First-principles data

We ran HSE06 on amorphous Ge27Se73 (remark: a learned potential made the glass) and found that its calculated gap without tail states is 2.354 eV.

We ran HSE06 on non-crystalline As32Ge22Se38.2Te7.8 (remark: a learned potential made the glass) and found that its calculated gap without tail states is 1.855 eV.

When non-crystalline Si18Ge5Se67S10 is calculated with HSE06 (remark: a learned potential made the glass), the calculated gap without tail states is 2.739 eV.

We ran HSE06 on non-crystalline Ge35Te65 (remark: a learned potential made the glass) and found that its calculated gap without tail states is 1.207 eV.